Calculated properties

Formula & Space group & Method & Unscreened free-electron (Drude) plasma energy [eV] & Smallest eigenvalue of the unscreened plasma frequency tensor [eV] & Lowest volume plasmon energy Ep [eV] & Absorptance averaged over the solar spectrum in the opaque limit [%] & T_lum (film thickness 10 nm) [%] & Hyperbolic window width [eV] \\
\hline
La2Pt4Al5 & Fmmm & DFT-r2SCAN & 3.68 & 2.99 & 15.37 & 42 & 28 & 0.00 \\